First-principles data

Within LC-ωPBE-D3(BJ)/SMD//B3LYP-D4, the aqueous reaction with reactants H2O2 and SiH2(GeH3)2 and products SiH2(OOH)(GeH3) and GeH4 (in pure water, 1 M undissociated molecules, continuum solvation only) (remark: checked against only a few measurements) is found to have a Gibbs energy of reaction at 25 °C of -31.4 kJ/mol.
the reaction SiF3(OSiH3) + H3PO4 → SiF3(OP(O)(OH)2) + SiH3(OH) in aqueous solution (in pure water, 1 M undissociated molecules, continuum solvation only) was studied in DLPNO-CCSD(T)/CBS//B3LYP-D4 plus ωB97M-V/SMD solvation (remark: checked against only a few measurements), where its Gibbs energy of reaction at 25 °C equals 26.6 kJ/mol.
Within LC-ωPBE-D3(BJ)/SMD//B3LYP-D4, the aqueous reaction H3PO4 + Ga(OH)2(NHGa(OH)2(H2O))(H2O) → P(O)(OH)2(OGa(OH)2(H2O)) + Ga(OH)2(NH2)(H2O) (in pure water, 1 M undissociated molecules, continuum solvation only) (remark: checked against only a few measurements) is found to have a Gibbs energy of reaction at 25 °C of -48.8 kJ/mol.
Within r2SCAN-D4/SMD//B3LYP-D4, the aqueous reaction HCl + S(GeH3)(GeH2OH) → GeH2Cl(OH) + SH(GeH3) (undissociated molecules at 1 mol/L in pure water, no explicit solvent) (remark: checked against only a few measurements) is found to have a Gibbs energy of reaction at 25 °C of -31.1 kJ/mol.
the aqueous reaction with reactants CH3C(O)OOH and GeHF(SiH3)2 and products CH3COOH and GeHF(SiH3)(OSiH3) (in pure water, 1 M undissociated molecules, continuum solvation only) was studied in LC-ωPBE-D3(BJ)/SMD//B3LYP-D4 (remark: checked against only a few measurements), where its Gibbs energy of reaction at 25 °C equals -442.3 kJ/mol.
the formation of W(O)2(OH)(NH2) and W(O)2(OH)2 from NH3 and W(O)2(OH)(OW(O)2(OH)) in an aqueous medium (in pure water, 1 M undissociated molecules, continuum solvation only) was studied in LC-ωPBE-D3(BJ)/SMD//B3LYP-D4 (remark: checked against only a few measurements), where its Gibbs energy of reaction at 25 °C equals 19.2 kJ/mol.
Within ωB97M-V/C-PCM//B3LYP-D4, the aqueous reaction with reactants Si(NH2)4 and H2O2 and products NH3 and Si(NH2)3(OOH) (in pure water, 1 M undissociated molecules, continuum solvation only) (remark: checked against only a few measurements) is found to have a Gibbs energy of reaction at 25 °C of -40.2 kJ/mol.
the aqueous reaction CH3COOH + SiF(OH)2(OSiH3) → SiF(OH)2(OC(O)(CH3)) + SiH3(OH) (undissociated molecules at 1 mol/L in pure water, no explicit solvent) was studied in PBE0-D3(BJ)/SMD//B3LYP-D4 (remark: checked against only a few measurements), where its Gibbs energy of reaction at 25 °C equals 33.0 kJ/mol.